First-principles data

Task: estimate the r2SCAN+rVV10 result for the removal of one surface atom as Rh(g) on rhodium (111) surface, bare before adsorption, with 8.0 × 10¹⁴ S atoms/cm² adsorbed (simulation cell with a 0.75 nm² cross-section parallel to the surface) (remark: not checked against measurements; an upper bound; r2SCAN+rVV10's magnetism here may be an artefact).
Answer: ΔE_rem (minimum over sites found, any ligands supplied by the surface) 6.81 eV

Task: estimate the r2SCAN+rVV10//rev-vdW-DF2 result for the surface reaction BH3(ads) + Br(ads) → BH2(ads) + HBr(ads) on Mo(321) bearing 6.3 preadsorbed Br per nm² (1.11 nm² of surface per periodic cell) (remark: not checked against measurements).
Answer: energy change of the surface reaction, each species adsorbed on its own 1.67 eV

Q: What does hybrid DFT (HSE06) give for a nearest-neighbor Y_Zr–H_i pair in monoclinic zirconium oxide (P21/c) (charge -1, spin 1/2, about C1 symmetry, nucleus: Y with 7 O at 2.16 to 2.36 Å, part of the defect, 4.25 Å from the atom with the most spin) (remark: hardly checked against measurements for such a metal; this charge is never the stable one; the isotropic part lacks core polarization)?
A: The smallest-magnitude principal value of the ⁸⁹Y hyperfine tensor is -0.02 MHz, the ⁸⁹Y HFC principal value (middle in magnitude) is -0.03 MHz and the yttrium-89 principal hyperfine coupling of greatest magnitude is -0.12 MHz.

Task: estimate the PBEsol ΔSCF on r2SCAN+rVV10 geometries result for a surface Ge atom (bonded to 3 Si, and to C of the adsorbate; 0.6 Å below the adsorbate-free surface's top heavy atom) beside intact adsorbed CO2 on clean p(2×2)-reconstructed Si0.5Ge0.5(100) surface with asymmetric dimers (adsorbed at a surface density of 0.82 × 10¹⁴ per cm²) (remark: one random arrangement of the alloy; a 3p hole stands in for the 3d one).
Answer: E_B(Ge 3d5/2) (adsorbate-free surface E_vac = 0, calibrated to one experimental line) 33.97 eV and E_B(Ge 3d5/2) − E_B(substrate Ge 3d5/2) 0.04 eV

Task: estimate the hybrid DFT (HSE06) result for Be_C in diamond (carbon) (charge 0, spin 1, about Cs symmetry, nucleus: C with 4 C at 1.50 to 1.55 Å, 1.5 Å from the atom with the most spin, mean of 2 alike, the higher in isotropic coupling's size of 2 such).
Answer: smallest-magnitude principal value of the ¹³C hyperfine tensor -2.46 MHz, A(¹³C) principal value (second largest in magnitude) -6.45 MHz, largest-magnitude principal value of the ¹³C hyperfine tensor -7.03 MHz and core-polarization contribution to the ¹³C isotropic hyperfine coupling constant -0.49 MHz

Task: estimate the binary-encounter-Bethe (BEB) theory on Hartree-Fock orbitals with an ωB97M-V threshold result for gaseous RuCp(allyl)(CO) (name: (allyl)(carbonyl)(cyclopentadienyl)ruthenium) (remark: not checked against measurements).
Answer: σ_ion (total, electron impact, 8 eV) 0.0952 Å², σ_ion (total, electron impact, 10 eV) 1.21 Å², σ_ion (total, electron impact, 12 eV) 2.76 Å², σ_ion (total, electron impact, 15 eV) 5.28 Å² and σ_ion (total, electron impact, 20 eV) 10.4 Å²

Q: What does HISS give for an O vacancy with 2 N in place of 2 O beside it near the interface of orthorhombic HfO2(100) on amorphous SiO2 (in o-HfO2, 0.7 Å away from interface 1) (remark: one site in one model; a metastable level in HSE06; includes a wider rearrangement of the stack; the same calculation in HSE06 missed its lab check)?
A: The E(+1/0) − E_v, orthorhombic HfO2 is 2.81 eV.

Q: What does optB86b-vdW give for a parallel bilayer of MoSi2N4 sliding from AbBcBbA BcCaCcB to AbBcBbA CaAbAaC stacking (at +4% biaxial strain, sites lettered from the bottom, anions in capitals) (remark: not checked against measurements)?
A: The shear domain wall energy γ_DW from the Frenkel-Kontorova model is 1.670 eV/nm, the tensile domain wall energy (Frenkel-Kontorova model) is 2.668 eV/nm and the tensile domain-wall width w from the Frenkel-Kontorova (FK) model is 9.77 nm.

Task: estimate the hybrid DFT (HSE06) result for a vanadium-for-gallium substitution in zinc-blende gallium monoarsenide (charge -1, spin 3/2, about C3v symmetry, nucleus: Ga with 4 As at 2.42 to 2.46 Å, 3.93 Å from the atom with the most spin, mean of 3 alike) (remark: rough, as it's sensitive to the k-mesh; the isotropic part lacks core polarization).
Answer: Fermi contact term for ⁶⁹Ga 10.6 MHz and dipolar hyperfine coupling T(⁶⁹Ga) (A∥ = A_iso + 2T) 0.32 MHz

Q: What does r2SCAN+rVV10 give for the reaction CaCl2(NH3)2* + 2 H* (on O) → Ca vacancy holding 2 H + CaCl2(NH3)2(g) at a top Ca atom (originally bonded to 5 O) on bare CaO(100) (1.37 nm² cell) (remark: not checked against measurements; a state may be metastable)?
A: The E_des(etch product) is 3.15 eV.

Task: estimate the r2SCAN with HSE06 band edges result for Mn on Al's site in InAl3P4 (P-43m) (an ordered alloy, with the pure elements as reservoirs) (remark: not checked against measurements).
Answer: formation energy with the Fermi level at midgap 1.04 eV and stable charge state q at midgap E_F -1 e

Q: What does RPBE//rev-vdW-DF2 give for SiHCl3/Si-terminated NiSi2(111) with an Cl precoverage of 8.7 nm⁻² (1.15 nm² of surface per periodic cell) (remark: the same calculation in rev-vdW-DF2 missed its lab check on clean surfaces; the surface itself rearranges)?
A: The ΔE_ads (negative for stable adsorption) is 0.20 eV and the adsorption energy difference from the bare surface (positive if weaker) is -0.03 eV.

Task: estimate the DFT (r2SCAN) result for cleavage fracture on a (111) plane decorated with Sn_Ge substitutional defects in cubic Ge (germanium) (Fd-3m) (1 Sn per 4 primitive in-plane unit cells (planar density 1.79 × 10¹⁴ cm⁻²), electrically neutral cell, cleaved between layers initially 2.46 Å apart, Sn on the relaxed fracture surface).
Answer: work function (of the face with Sn) 4.7 eV

Q: What does HSE06 on r2SCAN geometries give for an O atom (bonded to 1 Ga and 3 Zn; 2.97 Å from the defect) at an O vacancy holding two H (charge +2; as one H on metal and a hydroxyl; the missing O was bonded to 1 Ga and 3 Zn; nearest metals Ga at 1.8 Å, Zn at 1.9 Å, Zn at 2.5 Å, Ga at 3.2 Å and Zn at 3.2 Å) in amorphous Ga-Zn oxide (Ga:Zn = 1:5) (remark: such values missed their lab check; a learned potential made the glass)?
A: The ¹⁷O NMR quadrupolar coupling parameter C_Q is 3.91 MHz.

Q: What does hybrid DFT (HSE06) give for N_O in cubic MgO (magnesium monoxide) (Fm-3m) (net spin moment: 0 μB for charge +3, 1 μB for charge +2) (remark: it has rearranged away from the named sites; a lower electronic state was found; one charge is never the lowest (negative U); such energies were too low in their lab check)?
A: The vertical transition energy for radiative electron capture, initial charge state +3 is 1.60 eV and the vertical photoionization energy for hole emission from charge state +3 is 4.94 eV.

Q: What does ωB97M-V/SMD//B3LYP-D4 with no outer waters give for the aqueous conversion of [RuO2(C2H3O2)(OH)(H2O)] (trigonal bipyramidal, triplet, ligand bound by 1 carboxyl O) to [RuO(C2H3O2)(OH)3(H2O)] (octahedral, singlet, ligand bound by 1 carboxyl O) (balanced by liquid water; ligand, in any protonation state: acetate) (remark: not checked against measurements)?
A: The change in standard Gibbs free energy at 25 °C is 23.5 kJ mol⁻¹.

Q: What does hybrid DFT (HSE06) give for H_i close to the Si(001)–Al2O3 boundary (0.8 Å into a-Al2O3 from interface 2, where Al2O3 meets the lower (001) face of Si, +1 charge: 1 O neighbour(s), -1 charge: 1 Si neighbour(s)) (remark: one site in one model; one charge is only metastable; the defect moves or rebonds away from this site; this method missed its lab check)?
A: The E(+1/0) − E_V, with E_V of Si is 1.30 eV, the thermodynamic transition level (+1/0), energy below the conduction band minimum of Si is -0.17 eV, the (+1/0) charge transition level above the VBM of amorphous Al2O3 is 4.66 eV and the E_CBM(a-Al2O3) − ε(+1/0) is 0.78 eV.

Q: What does hybrid DFT (HSE06) give for P on Si's site next to a vacancy of C in 3C-SiC (F-43m) (3C polytype, charge 0, spin 1/2, about Cs symmetry, nucleus: C with 4 Si at 1.88 to 1.89 Å, 1.89 Å from the atom with the most spin, mean of 2 alike)?
A: The smallest-magnitude principal value of the ¹³C hyperfine tensor is 5.83 MHz, the A(¹³C) principal value (second largest in magnitude) is 5.94 MHz, the largest-magnitude principal value of the ¹³C hyperfine tensor is 15.1 MHz and the core-polarization contribution to the ¹³C isotropic hyperfine coupling constant is -2.56 MHz.

Q: What does DFT (r2SCAN) give for an O atom (neighbours Ga at 1.93 Å (which has 5 O), Zn at 1.98 Å (4 O), In at 2.14 Å (6 O); 3.54 Å from the defect) at an O vacancy with one H 2.0 Å away (charge -1; as H on metal; the missing O was bonded to 1 In and 2 Ga; the metals nearest to the vacant site are In at 1.5 Å, Ga at 2.0 Å, Ga at 2.6 Å, Zn at 3.3 Å and Ga at 3.4 Å) in amorphous multicomponent oxide with In, Ga and Zn cations in a mole ratio of 2:3:1 (remark: not checked against measurements; a learned potential made the glass; it may ionize in a larger cell; metals trap two of the electrons, and in HSE06 such forms are almost never as stable as charge +1; without the cell's charged background, about 0.2 eV higher per unit of positive charge; with the core hole its sign may differ)?
A: The O 1s BE shift (initial state only) vs. mean O BE of the defect-free film is 0.12 eV and the initial-state chemical shift of the O 1s XPS binding energy from the same atom's defect-free value is -0.43 eV.

Q: What does HSE06 on r2SCAN geometries give for an O atom (bonded to 3 Ga; 3.22 Å from the defect) at an O vacancy with two H 3.4 and 5.8 Å away (charge +2; as one H on metal and a hydroxyl; the missing O was bonded to 2 Ga and 1 Zn; the metals nearest to the vacant site are Ga at 1.7 Å, Ga at 2.0 Å, Zn at 2.2 Å, Ga at 3.3 Å and Zn at 3.4 Å) in amorphous Ga-Zn oxide (Ga:Zn = 2:1) (remark: such values missed their lab check; a learned potential made the glass; includes a lasting rearrangement of the glass)?
A: The ¹⁷O NMR quadrupolar coupling parameter C_Q is 6.38 MHz.

Task: estimate the DFT (r2SCAN) result for α-Ga2O3 (R-3c) containing 1.3×10²¹ cm⁻³ substitutional Ti on Ga sites (3.12% site fraction) (periodic array of neutral dopants, at the undoped r2SCAN lattice, site symmetry 1) (remark: the same calculation in HSE06 missed its lab check; another form is close in energy, and other methods may prefer it; dopant states pin the Fermi level, so the carrier count is an estimate).
Answer: change in the electron optical mass on including SOC (rigid bands of the undoped host filled with as many electrons) 0.0 %

Q: What does PBEsol on HSE06 geometries give for Al on Si's site next to interstitial K in alpha-quartz SiO2 (P3221) (charge +1, spin 1/2, about C1 symmetry, nucleus: Si with 4 O at 1.59 to 1.67 Å, 1.67 Å from the atom with the most spin) (remark: HSE06, which gave the structure, may spread the hole too far)?
A: The site spin magnetisation (Voronoi-cell integration) is -0.004 electrons.

Q: What does r2SCAN+rVV10 give for a single Mn adatom on Ir(100) (remark: this method missed its lab check on barriers)?
A: The minimum activation energy for surface diffusion by hopping is 0.760 eV.

Task: estimate the DFT (r2SCAN) result for a Zn atom (bonded to 5 O; 3.54 Å from the defect) at an O vacancy (charge +2; the missing O was bonded to 2 In, 1 Ga and 1 Zn; nearest metals Ga at 1.6 Å, Zn at 1.9 Å, In at 2.5 Å, In at 2.7 Å and In at 3.3 Å) in amorphous multicomponent oxide with In, Ga and Zn cations in a mole ratio of 2:1:2 (remark: not checked against measurements; a learned potential made the glass; includes a lasting rearrangement of the glass; without the cell's charged background, about 0.2 eV higher per unit of positive charge; with the core hole its sign may differ).
Answer: Zn 1s BE shift (initial state only) vs. mean Zn BE of the defect-free film -0.33 eV and initial-state chemical shift of the Zn 1s XPS binding energy from the same atom's defect-free value 0.16 eV